wurtzite GaN (P63mc), Mn on Ga's site next to S on N's site, charge 0, spin 5/2, about Cs symmetry, nucleus: Ga with 4 N at 1.91 to 1.96 Å, 3.02 Å from the atom with the most spin, mean of 2 alike by r²SCAN on HSE06 geometries -> e²qQ/h for ⁶⁹Ga -8.12 MHz, spin-up minus spin-down electron count in the atom's Voronoi cell 0.011 electrons
monoclinic Ga2O3, lithium-iron pair (Li_Ga–Fe_Ga), charge -1, spin 2, on the Ga site with 4 O at a mean 1.84 Å and the Ga site with 6 O at a mean 2.00 Å, about C1 symmetry, nucleus: Ga with 6 O at 1.93 to 2.07 Å, 3.03 Å from the atom with the most spin by r²SCAN on HSE06 geometries -> e²qQ/h for ⁶⁹Ga 18.3 MHz, spin-up minus spin-down electron count in the atom's Voronoi cell 0.009 electrons